FeInNNi2 (space group P4/mmm) by DFT (r2SCAN) => small-sphere absorption in water over the 400–700 nm range 12 μm²/μm³, small-sphere absorption in water over the 700–1350 nm range 5.7 μm²/μm³
GePt5Y (space group P4/mmm) by DFT (r2SCAN) => small-sphere absorption in water over the 400–700 nm range 9.5 μm²/μm³, small-sphere absorption in water over the 700–1350 nm range 3.4 μm²/μm³
Ba3F2N5Ta2 (space group I4/mmm) by DFT (r2SCAN) => small-sphere absorption in water over the 400–700 nm range 6.9 μm²/μm³, small-sphere absorption in water over the 700–1350 nm range 2.3 μm²/μm³
Mg4Sn5 (space group I4/mmm) by DFT (r2SCAN) => small-sphere absorption in water over the 400–700 nm range 5.8 μm²/μm³, small-sphere absorption in water over the 700–1350 nm range 1.8 μm²/μm³
CuIrRhS4 (space group Imma) by DFT (r2SCAN) => small-sphere absorption in water over the 400–700 nm range 10 μm²/μm³, small-sphere absorption in water over the 700–1350 nm range 5.3 μm²/μm³
Ca5ZnPb3 (space group P63/mcm) by DFT (r2SCAN) => small-sphere absorption in water over the 400–700 nm range 21 μm²/μm³, small-sphere absorption in water over the 700–1350 nm range 5.8 μm²/μm³
AlNi2Zn2 (space group Imma) by DFT (r2SCAN) => small-sphere absorption in water over the 400–700 nm range 23 μm²/μm³, small-sphere absorption in water over the 700–1350 nm range 6.0 μm²/μm³
AsB2Ni8 (space group C2/m) by DFT (r2SCAN) => small-sphere absorption in water over the 400–700 nm range 17 μm²/μm³, small-sphere absorption in water over the 700–1350 nm range 4.4 μm²/μm³
BiMg5Y6 (space group Immm) by DFT (r2SCAN) => small-sphere absorption in water over the 400–700 nm range 18 μm²/μm³, small-sphere absorption in water over the 700–1350 nm range 4.7 μm²/μm³
Hf4Ir2Rh (space group R-3m) by DFT (r2SCAN) => small-sphere absorption in water over the 400–700 nm range 16 μm²/μm³, small-sphere absorption in water over the 700–1350 nm range 6.5 μm²/μm³
BaCu5Au7 (space group Imm2) by DFT (r2SCAN) => small-sphere absorption in water over the 400–700 nm range 24 μm²/μm³, small-sphere absorption in water over the 700–1350 nm range 3.7 μm²/μm³
Nb5In (space group P4/mmm) by DFT (r2SCAN) => small-sphere absorption in water over the 400–700 nm range 13 μm²/μm³, small-sphere absorption in water over the 700–1350 nm range 3.6 μm²/μm³
Ga2RuSc6 (space group P-62m) by DFT (r2SCAN) => small-sphere absorption in water over the 400–700 nm range 17 μm²/μm³, small-sphere absorption in water over the 700–1350 nm range 6.7 μm²/μm³
rock-salt GaTe (space group Fm-3m) by DFT (r2SCAN) => small-sphere absorption in water over the 400–700 nm range 14 μm²/μm³, small-sphere absorption in water over the 700–1350 nm range 9.9 μm²/μm³
Co3PtSc2 (space group R-3m) by DFT (r2SCAN) => small-sphere absorption in water over the 400–700 nm range 15 μm²/μm³, small-sphere absorption in water over the 700–1350 nm range 3.7 μm²/μm³
Ba2Se3Y (space group P-3m1) by r²SCAN+rVV10 => small-sphere absorption in water over the 400–700 nm range 2.4 μm²/μm³, small-sphere absorption in water over the 700–1350 nm range 27 μm²/μm³
Y2ZrGaN (space group P4/mmm) by DFT (r2SCAN) => small-sphere absorption in water over the 400–700 nm range 14 μm²/μm³, small-sphere absorption in water over the 700–1350 nm range 3.9 μm²/μm³
Ag3SnSr2 (space group Pmc2_1) by DFT (r2SCAN) => small-sphere absorption in water over the 400–700 nm range 25 μm²/μm³, small-sphere absorption in water over the 700–1350 nm range 5.7 μm²/μm³
Ga3La2Pt4Y (space group P-4m2) by DFT (r2SCAN) => small-sphere absorption in water over the 400–700 nm range 21 μm²/μm³, small-sphere absorption in water over the 700–1350 nm range 7.0 μm²/μm³
CaY2Au2 (space group P4/mbm) by DFT (r2SCAN) => small-sphere absorption in water over the 400–700 nm range 38 μm²/μm³, small-sphere absorption in water over the 700–1350 nm range 5.9 μm²/μm³
AuGeLaSr (space group F-43m) by DFT (r2SCAN) => small-sphere absorption in water over the 400–700 nm range 20 μm²/μm³, small-sphere absorption in water over the 700–1350 nm range 5.7 μm²/μm³
Mg4PdPt15 (space group P4/mmm) by DFT (r2SCAN) => small-sphere absorption in water over the 400–700 nm range 14 μm²/μm³, small-sphere absorption in water over the 700–1350 nm range 3.0 μm²/μm³
CaIrSn3 (space group I4mm) by DFT (r2SCAN) => small-sphere absorption in water over the 400–700 nm range 17 μm²/μm³, small-sphere absorption in water over the 700–1350 nm range 4.6 μm²/μm³
Cu2HfIn2Pd2Zr (space group P-4m2) by DFT (r2SCAN) => small-sphere absorption in water over the 400–700 nm range 16 μm²/μm³, small-sphere absorption in water over the 700–1350 nm range 5.4 μm²/μm³